{"compound": "a shorted capacitor of polar (Pca21) Hf0.5Zr0.5O2 (001) between Ti-ended TiN(111) electrodes", "system": "8 cation planes thick, ordered alloy, rock-salt TiN strained to fit the film, abrupt single-domain model, polarization counted from cubic fluorite, polarized from bottom to top, with one added H atom between cation planes 5 and 6 from the bottom, one per 79 Å², neutral cell", "method": "r2SCAN+rVV10", "remark": "not checked against measurements; the film became distorted at an interface", "distance from the added H to the nearest Zr (after relaxation) [Å]": 2.20, "distance from the added H to the nearest O (after relaxation) [Å]": 2.13, "distance from the added H to the nearest Hf (after relaxation) [Å]": 2.00}